Simulation summary

PBEsol gives orthorhombic GaNi5FeMn (space group Amm2) an alloy formation enthalpy from the P-6m2 parent compounds MnFe6Ga and MnNi6Ga of 30.42 meV atom⁻¹, a VRH Poisson's ratio of 0.317, a vL (polycrystal) of 5.694 km/s, a transverse sound velocity vt of the polycrystalline aggregate of 2.948 km/s and an elastic Debye temperature θD of 441.9 K.